Calculated properties

Task: estimate the HSE06 band edges on the r2SCAN+rVV10 line-up result for a shorted capacitor of tetragonal (P4mm) BaTiO3 (001) between Ni-ended NiAl(001) electrodes (17 cation planes thick, ending in TiO2, CsCl-type NiAl strained to fit the film, abrupt single-domain model) (remark: this method missed its lab check; carriers spilled into the film in r2SCAN+rVV10, so barriers and fields reflect a pinned band edge, not the interface).
Answer: electron barrier (interface that the polarization points away from) 0.50 eV, electron barrier (interface that the polarization points toward) 0.13 eV, hole barrier (interface that the polarization points away from) 2.82 eV and hole barrier (interface that the polarization points toward) 3.19 eV

Q: What does TASK on r2SCAN+rVV10 geometries give for a short-circuited HfN(111)/Al$_{0.67}$Sc$_{0.33}$N(0001)/HfN(111) capacitor with a wurtzite film and Hf-terminated electrodes (8-cation-plane alloy slab with ordered zigzag chains of the minor cation, HfN in the NaCl structure epitaxially strained to the slab, atomically abrupt contacts, no domain walls) (remark: the same calculation in HSE06 missed its lab check; a band edge is near the Fermi level in r2SCAN+rVV10, so carriers may spill into the film)?
A: The electron barrier (interface that the polarization points away from) is 0.95 eV, the electron barrier (interface that the polarization points toward) is 0.49 eV, the hole barrier (interface that the polarization points away from) is 2.87 eV and the hole barrier (interface that the polarization points toward) is 3.33 eV.

Task: estimate the spin-polarized r2SCAN+rVV10 on geometries relaxed without spin result for a short-circuited metal-ferroelectric-metal capacitor of P4mm BaTiO$_{3}$(001) with RuO$_{2}$-terminated SrRuO$_{3}$(001) as the metal (17 cation layers, BaO-terminated, cubic perovskite SrRuO$_{3}$ strained to match the film, abrupt interfaces, single domain) (remark: the same calculation in HSE06 missed its lab check; sensitive to spin).
Answer: electron barrier (interface that the polarization points away from) 0.95 eV, electron barrier (interface that the polarization points toward) 0.24 eV, hole barrier (interface that the polarization points away from) 1.25 eV and hole barrier (interface that the polarization points toward) 1.96 eV

Q: What does r2SCAN+rVV10 give for the MoN/o-ZrO$_{2}$/MoN stack in short circuit ((001)-oriented Pca2_1 film, Mo-terminated (0001) electrodes) (8 cation monolayers, single-domain state, abrupt contacts to NiAs-type MoN strained onto the film, P defined relative to centrosymmetric cubic fluorite) (remark: the same calculation in HSE06 missed its lab check; the electrode is strained by up to 7.6%)?
A: The electron barrier (interface that the polarization points away from) is 1.20 eV, the electron barrier (interface that the polarization points toward) is 1.90 eV, the hole barrier (interface that the polarization points away from) is 3.21 eV and the hole barrier (interface that the polarization points toward) is 2.51 eV.

Task: estimate the r2SCAN+rVV10 result for a ferroelectric Pca2_1 Hf$_{0.5}$Zr$_{0.5}$O$_{2}$(111) film sandwiched between Ru(0001) electrodes under short-circuit conditions (thickness: 6 cation planes, alloy: ordered, electrodes: hcp Ru strained to the film, model: abrupt single-domain, P reference: cubic fluorite, top interface: +1/2 N per outermost cation, P direction: top to bottom) (remark: the same calculation in HSE06 missed its lab check).
Answer: electron barrier (interface that the polarization points away from) 2.12 eV, electron barrier (interface that the polarization points toward) 2.03 eV, hole barrier (interface that the polarization points away from) 2.46 eV and hole barrier (interface that the polarization points toward) 2.55 eV

Task: estimate the HSE06 band edges on the r2SCAN+rVV10 line-up result for a short-circuited TiN(111)/Al$_{0.67}$Sc$_{0.33}$N(0001)/TiN(111) capacitor with a wurtzite film and Ti-terminated electrodes (8-cation-plane alloy slab with ordered zigzag chains of the minor cation, TiN in the NaCl structure epitaxially strained to the slab, atomically abrupt contacts, no domain walls) (remark: this method missed its lab check; the electrode is strained by up to 5.6%).
Answer: electron barrier (interface that the polarization points away from) 1.08 eV, electron barrier (interface that the polarization points toward) 2.12 eV, hole barrier (interface that the polarization points away from) 3.24 eV and hole barrier (interface that the polarization points toward) 2.20 eV

Q: What does PBEsol on r2SCAN+rVV10 geometries give for a wurtzite-phase ZnO(0001) layer between two iridium (111) contacts held at the same potential (t$_{FE}$ = 8 cation layers, Ir (FCC) strained to match the FE, single domain, abrupt metal/FE interfaces) (remark: the same calculation in HSE06 missed its lab check; carriers spilled into the film in r2SCAN+rVV10, so barriers and fields reflect a pinned band edge, not the interface)?
A: The electron barrier (interface that the polarization points away from) is -0.67 eV, the electron barrier (interface that the polarization points toward) is 0.14 eV, the hole barrier (interface that the polarization points away from) is 1.38 eV and the hole barrier (interface that the polarization points toward) is 0.57 eV.

Task: estimate the PBEsol with a finer k-mesh on r2SCAN+rVV10 geometries result for a shorted MFM capacitor with a Pca21 Hf$_{0.5}$Zr$_{0.5}$O$_{2}$(001) ferroelectric layer and LaNiO$_{3}$(001) electrodes (LaO termination) (8 cation planes thick, ordered alloy, cubic perovskite LaNiO3 strained to fit the film, abrupt single-domain model, polarization counted from cubic fluorite) (remark: the same calculation in HSE06 missed its lab check; the electrode is strained by up to 6.2%; an electrode reconstructed).
Answer: electron barrier (interface that the polarization points away from) 2.69 eV, electron barrier (interface that the polarization points toward) 2.39 eV, hole barrier (interface that the polarization points away from) 1.32 eV and hole barrier (interface that the polarization points toward) 1.62 eV